Simulation summary

## TaI4 in No. 2
RPBE//rev-vdW-DF2 results
remark: not checked against measurements
ΔG_f(200 °C) from Ta(s) and I2(g, 1 bar), harmonic approximation: -0.126 eV/atom
ΔG_f(300 °C) from Ta(s) and I2(g, 1 bar), harmonic approximation: -0.065 eV/atom
ΔG_f(400 °C) from Ta(s) and I2(g, 1 bar), harmonic approximation: -0.003 eV/atom

## Zn* on Mo(110)
RPBE//rev-vdW-DF2 results
remark: the same calculation in rev-vdW-DF2 missed its lab check
E_ads (negative if bound): -1.11 eV
formation energy referenced to solid Zn: -0.39 eV

## F on O's site in amorphous InGaZnO4, at an O site originally bonded to Ga at 1.89 Å, Zn at 2.07 Å, In at 2.13 Å, Zn at 2.15 Å, Fermi level at the conduction band minimum, against ½F2 and ½O2
HISS results
remark: a learned potential made the glass; not checked against measurements; one site in one model
E_form, charge state +1: -0.67 eV

## MeOH adsorbed on β-Si3N4(0001) with 6.0 NH2 and 6.0 NH per nm², undissociated, 0.67 molecules/nm²
r2SCAN+rVV10 results
Bader charge on the adsorbate (net, positive for electron loss): -0.04 e
VL shift upon adsorption: 0.16 eV

## gas-phase reaction Al(CH2CHCH2)I2 → AlI + CH2CHCH2I
ωB97M(2)//PBE0-D3(BJ) results
remark: not checked against measurements
reaction enthalpy at 298 K: 246.4 kJ mol⁻¹

## an isolated pair of neutral Sc and Sb atoms, lowest electronic state found, the interaction energy over the bare nuclei's repulsion
scalar-relativistic r2SCAN results
remark: not checked against measurements
screening function at r = 0.6 Å: 0.0404
screening function at r = 0.7 Å: 0.0276
screening function at r = 0.8 Å: 0.0197
screening function at r = 0.9 Å: 0.0146
screening function at r = 1 Å: 0.0109
screening function at r = 1.1 Å: 0.00815

## Ca-Si co-doped h-BN-like GaN (8.33% Ca, 8.33% Si of cation sites), constrained to be planar, 0 GPa, Ga40Ca4Si4N48 quasirandom supercell, single configuration
GGA-PBEsol results
remark: not checked against measurements
a-axis length: 3.368 Å
c-axis length: 4.578 Å

## bare Ru(0001) surface, reaction C5H14NSi* + H2 → SiMe3(NMe2) + H* at a full inhibitor layer of (dimethylamino)trimethylsilane (bound by SiMe3(NMe2) → SiC5H14N* + ½ H2; 1.9 per nm²), slab cell with a surface area of 1.57 nm²
optB88-vdW//r2SCAN+rVV10 results
remark: r2SCAN+rVV10 missed its lab check on layers' densities and losses; a barrierless path may exist
ΔE_TS (vs. separated reactants): 0.06 eV
highest energy barrier from a minimum lying on the path itself: 0.90 eV

## the gas-phase reaction InH2(NCO) → InH + HNCO
ωB97M-V//PBE0-D3(BJ) results
remark: not checked against measurements
Δ‡H at 298 K (one step): 207.7 kJ mol⁻¹
one-step activation free energy at 298 K and 1 bar: 206 kJ mol⁻¹
one-step activation free energy at 500 K and 1 bar: 205 kJ mol⁻¹
one-step activation free energy at 700 K and 1 bar: 204 kJ mol⁻¹

## amorphous In-Ga-Zn-O (In:Ga:Zn = 2:2:1), O atom (bonded to 1 In and 2 Ga at 1.82 to 2.15 Å), quenched sample no. 5, free of defects
r2SCAN with semicore states results
remark: such values missed their lab check; a learned potential made the glass
oxygen-17 quadrupolar coupling C_Q: 5.31 MHz

## amorphous WO3 with 4.1 OH per nm² (a model of tungsten's native oxide), reaction Ru(dmbd)(CO)3 → Ru(dmbd)(CO)2* + CO (Ru(dmbd)(CO)3 = tricarbonyl(2,3-dimethylbutadiene)ruthenium), 1.46 nm² cell
r2SCAN+rVV10 results
remark: not checked against measurements; one patch of a glass that a learned potential made
energy of the adsorbed products relative to the separated reactants: 0.68 eV
net reaction energy with reactants and products at infinite separation: 0.84 eV
ΔE_des (gaseous product): 0.16 eV

## amorphous In-Zn oxide (In:Zn = 2:1), In atom (bonded to 4 O; to 5 O without the defect; 2.74 Å from the defect) at an O vacancy (charge +2; the missing O was bonded to 3 In and 1 Zn; nearest metals In at 2.1 Å, In at 2.2 Å, Zn at 2.3 Å, In at 2.7 Å and Zn at 3.2 Å)
r²SCAN results
remark: such values missed their lab check, which had only other elements; a learned potential made the glass; includes a lasting rearrangement of the glass
indium-115 quadrupolar coupling C_Q: -346 MHz
quadrupolar asymmetry parameter η_Q: 0.66

## diamond cubic Si in Fd-3m, Cd on Si's site
HSE results
(+1/0) defect level above the top of the valence band: 0.19 eV
(+1/0) defect level below the bottom of the conduction band: 0.95 eV
(0/−1) defect level above the top of the valence band: 0.51 eV
(0/−1) defect level below the bottom of the conduction band: 0.64 eV
measured: Si (Fd-3m): defect level above the valence band = 0.55 eV (for Cd, acceptor), defect level below the conduction band = 0.45 eV (for Cd, acceptor)

## MoO2(HCl)N* dissociation to MoO2N* + HCl* on β-Mo2N(001) (Mo/N termination)
rev-vdW-DF2 results
remark: this method missed its lab check; only an estimate, as no saddle converged; further bonds break past the saddle
activation barrier relative to the adsorbed reactant: 0.03 eV

## a-InGaO (In:Ga = 1:1), O atom (bonded to 2 In and 1 Ga; 2.41 Å from the defect) at an O vacancy holding one H (charge +1; as H on metal; the missing O was bonded to 3 In; nearest metals In at 2.0 Å, In at 2.1 Å, In at 2.5 Å, Ga at 3.2 Å and In at 3.5 Å)
HSE06 on r2SCAN geometries results
remark: such values missed their lab check; a learned potential made the glass
oxygen-17 quadrupolar coupling C_Q: 6.34 MHz

## Sc-doped tetragonal (P42/nmc) HfO2 with Sc on 12.5% of cation sites and compensating vacancies on 3.12% of O sites, 0 GPa, Hf28Sc4O62 quasirandom supercell, single configuration
LDA results
remark: not checked against measurements; the tetragonal cell is distorted, and is tetragonal only on average
theoretical energy band gap (counting any defect levels): 4.25 eV